{"formula": "hexagonal Zr5Sn3Si", "sg": "P63/mcm, No. 193", "case": "substitutional Ga on the Si site (Ga_Si), site fraction 1/4", "xc": "DFT-r2SCAN", "electronic density of states near the Fermi level (within about 0.4 eV) [states/eV per atom]": 0.570}
{"formula": "Ca4Pt3", "sg": "R-3m", "case": "neutral Ca vacancy (5-fold site), 28-atom cell, Pt-rich", "xc": "DFT-HSE06", "remark": "doubtful: it includes the strain energy of another functional's geometry", "formation energy E_f [eV]": 0.53}
{"formula": "orthorhombic ordered Hf0.5Zr1.5N", "sg": "Amm2, No. 38", "xc": "DFT-r2SCAN", "cell parameter a [angstrom]": 3.290, "b lattice parameter [angstrom]": 7.661, "c [angstrom]": 7.591, "mass per unit volume [g cm⁻³]": 8.335, "mean NN distance [angstrom]": 2.249, "smallest interatomic separation [angstrom]": 2.231}
{"formula": "orthorhombic InGa3Al2N6", "sg": "C222, No. 21", "case": "neutral interstitial H (H_i), 24-atom host supercell, chemical potentials taken from the elemental phases", "xc": "DFT-PBEsol", "formation energy E_f [eV]": 2.58}
{"formula": "trigonal ordered PdTe1.25S0.75", "sg": "P3m1, No. 156", "case": "neutral Te vacancy defect (Vac_Te) (site 2 of 5), 36-atom supercell", "xc": "SCAN+rVV10", "electronic density of states near the Fermi level (within about 0.4 eV) [states/eV per atom]": 0.407}
{"formula": "CaZnGe", "sg": "P63/mmc", "case": "(11-20) surface, 6.4 Å film", "xc": "HSE12", "theoretical E_gap [eV]": 0.00}
{"formula": "monoclinic TaNbPt3S2Se8", "sg": "Cm, No. 8", "xc": "r2SCAN+D3(BJ)", "average nearest-neighbor distance around Ta (CN = 6) [angstrom]": 2.604, "average nearest-neighbor distance around Nb (CN = 6) [angstrom]": 2.617}
{"formula": "(001) orthorhombic Sr2Bi3 surface", "sg": "Pnna, No. 52", "case": "d_slab = 9.9 Å", "xc": "DFT-HSE06", "remark": "doubtful: it includes the strain energy of another functional's geometry", "surface energy γ [J m⁻²]": 0.61}
{"formula": "AuSbTe", "sg": "C2/c", "case": "(110) surface, 8.4 Å film", "xc": "HSE12", "ionization potential (IP) [eV]": 5.21}
{"formula": "trigonal MgY2S3", "sg": "P-3m1, No. 164", "case": "neutral S vacancy defect (Vac_S) (next to 6 Y), 24-atom host supercell, chemical potentials taken from the elemental phases", "xc": "DFT-r2SCAN", "formation energy E_f [eV]": 4.88}
{"formula": "monoclinic In3Ga3PAs5", "sg": "Cm, No. 8", "case": "substitutional Zn on the Ga site (Zn_Ga) (site 2 of 3), site fraction 1/9", "xc": "r2SCAN+SOC", "remark": "doubtful: it includes the strain energy of another functional's geometry", "energy of substitution [eV]": 0.66}
{"formula": "(100) tetragonal Zr2PtSi2 surface", "sg": "P4/mbm, No. 127", "case": "d_slab = 6.3 Å", "xc": "r2SCAN+SOC", "ionization potential (IP) [eV]": 3.78}